Simulation summary

Compound & Symmetry & System & Functional & Surface energy [J/m2] \\
\hline
(110)-oriented ZnBeO$_2$ surface & I$\bar{4}$2d & terminated by O over ZnBe & DFT (r2SCAN) & 1.32 \\